DFT results

Formula  Space group  Case  Functional  Remark  Result
Co1 Ru2 W1  P4/mmm  -  PBEsol  -  ρ(300 K) 12.0 uOhm cm
Al2 Pt2 Rh1  P-3m1  -  r2SCAN  -  DOS within ~0.2 eV of E_F 0.210 states/eV per atom
rock-salt magnesium selenide  -  -  LDA  without LO-TO splitting  maximum zone-center phonon frequency (no LO-TO splitting) 202 cm^-1
Co2 Hf1 Zn1 Zr1  Imm2  +1.5% uniaxial deformation along [010]  r2SCAN  -  longest Hf–X distance (X = first-shell neighbor) 3.365 Å; avg. transverse strain ε_T -0.441 %
Pb1 S1 Se3 Zn3  Pmm2  -  PBEsol  -  lowest Γ-point phonon frequency excluding acoustic modes (imaginary reported as negative) 14.92 cm^-1; mean high-frequency relative permittivity 8.069; long-wavelength refractive index n_∞ averaged over polarisation directions 2.841
Ga1 N7 Sc6  Immm  -  MACE-MPA-0 (machine-learned potential)  -  cell volume per atom 11.3 Å³/atom
ordered CuAlSe0.5S0.5Te  C2  +3% [010] uniaxial strain, lateral dimensions fixed  SevenNet-0+D3(BJ) (machine-learned potential)  -  energy relative to the unstrained structure 5.543 meV atom⁻¹; stress along the uniaxial loading direction (positive for tension) 2.528 GPa
SrCu2  Fd-3m  -  PBEsol  -  calculated E_g 0.00 eV